compound & case & method & remark & result \\
\hline
HCOO on Rh(111) in the presence of preadsorbed Cp (1.3 × 10¹⁴ cm⁻²) & in-plane cell area 1.57 nm² & RPBE//rev-vdW-DF2 & the same calculation in rev-vdW-DF2 missed its lab check on clean surfaces & E_f [H2O(g)/CH4(g)/H2(g) reference] 1.98 eV \\
BH2 adsorbed on Ir(111) precovered with 1.9 hfac per nm² & 1.61 nm² cell, hfac: hexafluoroacetylacetonate & RPBE//rev-vdW-DF2 & the same calculation in rev-vdW-DF2 missed its lab check on clean surfaces & formation energy referenced to gas-phase BH3 and H2 -1.53 eV \\
CH3O on the TMM-covered Ru(10-15) surface (2.2 TMM nm⁻²) & 1.35 nm² cell, tmm: trimethylenemethane & r²SCAN+rVV10//rev-vdW-DF2 & the same calculation in rev-vdW-DF2 missed its lab check on clean surfaces; the layer rearranges into a lower form than its reference; the search may have missed a lower arrangement of the layer & E_f [CH4(g)/H2O(g)/H2(g) reference] 0.15 eV; change in E_ads with respect to the pristine surface (positive = less strongly bound) 0.20 eV \\
Al(N(CH3)2)(acac) adsorbed on Al-terminated NiAl(100) & acac: acetylacetonate & RPBE//rev-vdW-DF2 & the same calculation in rev-vdW-DF2 missed its lab check & ΔE_f (vs. Al(s), CH4(g), H2O(g), NH3(g), H2(g)) 5.40 eV \\